Simulation summary

Np2Pt2In in P4/mbm was studied in DFT-LDA (remark: not the ground state), where its total magnetic moment per atom equals 1.44 μ_B/atom.
Within DFT (PBEsol), a (10-10)-oriented C14 TiZn2 surface (film 4.3 angstroms in thickness) is found to have a total magnetic moment per atom of 0.38 μ_B/atom.
CrPd4 in I4/m was studied in r²SCAN+SOC (remark: not the ground state), where its total magnetic moment per atom equals 0.70 μ_B/atom.
Ti5Mn4Ru in P4/mmm was studied in r2SCAN meta-GGA (remark: doubtful), where its total magnetic moment per atom equals 0.34 μ_B/atom.
a (101)-oriented Ti3CoPd2 surface in P4/mmm (film 10.8 angstroms in thickness) was studied in SOGGA, where its total magnetic moment per atom equals 0.00 μ_B/atom.
Within DFT (PBEsol), Ti2CuAl3 in P6_3/mmc is found to have a total magnetic moment per atom of 0.12 μ_B/atom.
a (110)-oriented CoNiSi surface in Pnma (film 8.8 angstroms in thickness) was studied in r2SCAN meta-GGA, where its total magnetic moment per atom equals 0.47 μ_B/atom.
Within DFT (PBEsol), the (110) surface of TiMnFeCo in F-43m (6.1 Å film) (remark: doubtful) is found to have a total magnetic moment per atom of 0.73 μ_B/atom.